Y4RhAl3 in Pmm2, No. 25 | r2SCAN | nearest-neighbour Rh–Al distance 2.63 Å | first-neighbor distance r(Al–Al) 2.68 Å | nearest-neighbour Y–Rh distance 2.93 Å | nearest-neighbour Y–Al distance 3.02 Å
BaMgPt2Zn in I-4m2 | r2SCAN | average interband contribution to Im(ε) in the 800–2500 nm range 37
PaS2Cl in Cmcm, No. 63 | r²SCAN+rVV10 | absolute value of the nuclear quadrupole coupling constant of chlorine 18.6 MHz | highest ν_NQR(Cl) 9.28 MHz
Zr2CuAl in Amm2, No. 38 | r2SCAN | absolute value of the nuclear quadrupole coupling constant of aluminum 10.0 MHz | highest ν_NQR(Al) 3.00 MHz
Ag2Au6Ga in Immm | r2SCAN | free-carrier plasma energy without interband screening 5.91 eV | lowest bare plasma energy over all polarisations 4.95 eV | LSPR quality factor −ε′/ε″ (λ = 633 nm) 1.2 | total solar absorptance of an opaque surface 27 % | luminous transmittance T_lum for a 10 nm thin film 35 % | width of the energy range where the principal components of Re ε differ in sign 0.00 eV
Rb2KMn2F7 in I4/mmm, No. 139 | r²SCAN+U | energy offset ΔE to the next same-spin valence band 0.00 eV
Rb3Ce(PO4)2 in P-3m1, No. 164 | r²SCAN+U | per-atom electron population of the occupied Rb(4p) states 6.0 | rubidium 4p band centre (filled states only, valence band top at zero) -11.42 eV | per-atom electron population of the occupied Ce(5d) states 1.2 | cerium 5d band centre (filled states only, valence band top at zero) -5.95 eV | per-atom electron population of the occupied Ce(4f) states 1.2 | cerium 4f band centre (filled states only, valence band top at zero) -0.30 eV
BHSe in C2/m, No. 12 | r²SCAN+rVV10 | effective mass of electrons 0.44 m₀